DFT results

Q: What does r2SCAN give for FeO$_{2}$Tl in No. 122?
A: The mass density is 7.40 g/cc and the cohesion energy is 4.43 eV atom⁻¹.

Task: estimate the the Wannier-Mott model (on r²SCAN's masses and permittivity) result for HgBeS$_2$ in No. 122.
Answer: Wannier-Mott exciton radius 21.4 angstrom and exciton binding energy E$_b$ (Wannier–Mott model) 0.050 eV

Task: estimate the r2SCAN result for Li$_2$LuCu$_2$Si$_2$ in No. 166.
Answer: mass density 5.58 g/cc, decomposition energy (negative if stable) 29 meV per atom, cohesion energy 3.95 eV atom⁻¹ and density of states at the Fermi level 0.23 per eV per atom

Q: What does r2SCAN give for As$_4$Te$_3$S$_3$ in No. 4?
A: The high-frequency dielectric constant ε$_∞$ is 9.06, the frequency of the lowest Γ-point optical mode is 19 cm^-1 and the highest zone-centre phonon wavenumber with the longitudinal-optical (LO) correction is 370 cm^-1.

Task: estimate the r2SCAN result for LaHSe in No. 187.
Answer: magnetic moment per atom 0.00 μB/atom

Task: estimate the r2SCAN result for LaNiGe$_3$ in No. 107.
Answer: mass density 7.34 g/cc, decomposition energy (negative if stable) 12 meV per atom, cohesion energy 4.68 eV atom⁻¹ and density of states at the Fermi level 0.22 per eV per atom

In experiments on SbI3 (R-3), the highest zone-centre phonon is 177 cm⁻¹ (powder, Au mode, dispersed in Nujol, infrared absorption).
Task: estimate the r²SCAN+rVV10 result for trigonal SbI$_3$ (window: 50 450).
Answer: position of the strongest Raman peak between 50 and 450 cm⁻¹ 113 cm^-1, Raman scattering efficiency of the strongest peak in the 50–450 cm⁻¹ range 7402.4 10⁻⁹ per cm and steradian, total Raman scattering efficiency in the 50–450 cm⁻¹ range (excluding LO modes) 16010.9 10⁻⁹ per cm and steradian, area fraction of the most intense Raman band in the 50–450 cm⁻¹ range among all bands above 50 cm⁻¹ (excluding longitudinal modes) 46 % and maximum phonon frequency ω$_{max}$ at the Gamma point (no NAC) 166 cm^-1

Experiment gives Sb2S3 (Pnma) a formation enthalpy of -35.7 kcal/mol (291 K).
Task: estimate the r2SCAN result for Sb$_2$S$_3$ in No. 43.
Answer: formation energy per atom -0.28 eV atom⁻¹

Q: What does r2SCAN give for Ag$_3$B$_6$O$_{10}$I in No. 160?
A: The mass density is 4.63 g/cc, the decomposition energy (negative if stable) is 32 meV per atom and the cohesion energy is 5.75 eV atom⁻¹.

Q: What does r2SCAN give for CaZnSi$_2$O$_6$ clinopyroxene?
A: The theoretical minimum direct band gap is 5.07 eV.

Task: estimate the r2SCAN result for SrYbNi$_2$P$_2$ in No. 194.
Answer: atomic volume 18.3 Å³/atom

Q: What does HSE06 give for GaN$_5$S$_5$Cl$_4$ in No. 1?
A: The theoretical E$_{gap}$ is 2.57 eV.